Simulation summary

Task: estimate the PBE result for InGaP2 (space group Cm) (remark: doubtful: it includes the strain energy of another functional's geometry).
Answer: formation enthalpy -0.3 eV/atom

Q: What does PBEsol+D3 give for LiAgS (space group P4_2/mmc, #131)?
A: The highest phonon frequency at q = 0 for the cell used in the calculation is 395.2 1/cm.

Task: estimate the HSE06 result for a C atom occupying a N lattice site in willemite-II Si3N4 (1 in 16).
Answer: calculated HOMO-LUMO gap 2.432 eV and highest spin magnetic moment among all atomic sites 0.380 μ_B

Task: estimate the PBE+D3(BJ) result for a neutral Sn vacancy in HfSnPtSe6 (space group P3m1) (36-atom cell, from the pure elements).
Answer: energy of formation 3.7 eV

Task: estimate the r2SCAN result for the (11-20) Al3BiAsSb surface (space group P3m1, #156) (4.3 Å film).
Answer: surface formation energy 0.5 J m⁻²

Task: estimate the HSEsol result for the (11-20) 3R-AgInO2 surface (4.9 Å film).
Answer: E_vac − E_CBM 4.0 eV

Task: estimate the LDA result for a Cu atom occupying a Co lattice site in CaF2-type CoSi2 (1 in 8).
Answer: density of states within about 0.4 eV of the Fermi energy 0.260 states/eV per atom

Task: estimate the LDA result for an ultrathin sheet of β-ZrNCl (3 layers).
Answer: cleavage energy 0.1 J m⁻²